DFT results

Task: estimate the r2SCAN+rVV10 with HSE06 band edges result for Sr2Si(001) (Pnma) deposited on PrSF(001) (P4/nmm) (remark: 4f levels left out).
Answer: VBO (Sr2Si relative to PrSF) 2.40 eV and CBO (Sr2Si relative to PrSF) 1.11 eV

Task: estimate the r2SCAN+rVV10 with HSE06 band edges result for MgO2H2(0001) (P-3m1) deposited on PbS(111) (Fm-3m).
Answer: VBO (MgO2H2 relative to PbS) -2.38 eV and CBO (MgO2H2 relative to PbS) 3.72 eV

Q: What does r2SCAN+rVV10 give for Co(0001) in contact with KCl(110) (remark: this method failed a lab check: a work of adhesion's change between two substrates)?
A: The W_sep is 0.510 J m-2, the min(W_sep, 2γ_metal) is 0.507 J m-2 and the Young contact angle θY is 143 deg.

Task: estimate the r2SCAN+rVV10 with HSE06 band edges result for Fm-3m Au(110) on Immm CsS(011), fit 4 (remark: this method failed a lab check: a barrier's change between two metals on one substrate).
Answer: barrier height ΦBn 1.70 eV and barrier height ΦBp 1.00 eV

Task: estimate the r2SCAN+rVV10 result for InGaO3(0001) (P6_3/mmc) on a MgBr2(0001) (P-3m1) substrate.
Answer: W_sep 0.192 J m-2, shortest film–substrate distance 3.27 Å and interfacial dipole energy 0.165 eV

Q: What does DFT-r2SCAN give for Ag4Cd3Sn [Pmma] (remark: with spin-orbit coupling)?
A: The energy relative to the most stable decomposition products is 51 meV atom⁻¹.

Task: estimate the r2SCAN+rVV10 with HSE06 band edges result for a film of Nb2GaC(0001) (P6_3/mmc) on InSb(111)A (F-43m) (remark: this method failed a lab check: a barrier's change between two metals on one substrate).
Answer: barrier height ΦBn 0.0264 eV and barrier height ΦBp 0.0623 eV

Task: estimate the DFT-r2SCAN result for FeZn [#123] (remark: the crystal is unstable).
Answer: energy liberated by reaction with solid Al 1.00 eV per Al atom

Q: What does r2SCAN+rVV10 give for Cs2ZrO3 [#63]?
A: The DFT (r2SCAN+rVV10) work of adhesion to the gold (111) surface is 0.38 J m-2, the excess energy per unit area of the interface with gold (111) at the r²SCAN+rVV10 level is 1.27 J m-2 and the ratio of work of adhesion to work of cohesion for the interface with Au(111) (DFT, r2SCAN+rVV10) is 0.16.

Q: What does r2SCAN+rVV10 give for Fd-3m Mg2GeO4(111) on Pn-3m Cu2O(111)?
A: The W_sep is 2.14 J m-2, the shortest film–substrate distance is 1.78 Å and the interfacial dipole energy is 0.884 eV.

Task: estimate the r2SCAN+rVV10 result for MgMoN2(10-12) (P6_3/mmc) on a PbS(100) (Fm-3m) substrate.
Answer: W_sep 0.987 J m-2, shortest film–substrate distance 2.25 Å and interfacial dipole energy 0.861 eV

Task: estimate the r2SCAN+rVV10 with HSE06 band edges result for a film of CaAg(001) (Cmcm) on SnO(001) (P4/nmm) (remark: this method failed a lab check: a barrier's change between two metals on one substrate).
Answer: barrier height ΦBn -0.223 eV and barrier height ΦBp 0.465 eV

Task: estimate the r2SCAN+rVV10 result for NbN(100) (Fm-3m) on a RbLaO2(0001) (R-3m) substrate.
Answer: shortest film–substrate distance 3.43 Å and interfacial dipole energy 1.47 eV

Task: estimate the r2SCAN+rVV10 with HSE06 band edges result for MgO(100) (Fm-3m) deposited on YCuO2(11-20) (P6_3/mmc).
Answer: VBO (MgO relative to YCuO2) -1.06 eV and CBO (MgO relative to YCuO2) 1.71 eV

Q: What does r2SCAN+rVV10 give for Ag(001) in contact with C-terminated WC(0001)?
A: The W_sep is 2.80 J m-2, the min(W_sep, 2γ_metal) is 2.59 J m-2, the Young contact angle θY is 0 deg and the interfacial separation is 1.69 Å.

Task: estimate the r2SCAN+rVV10 with HSE06 band edges result for R3c Ag3AsS3(11-20) on F-43m InP(100).
Answer: VBO (Ag3AsS3 relative to InP) 0.147 eV and CBO (Ag3AsS3 relative to InP) 0.542 eV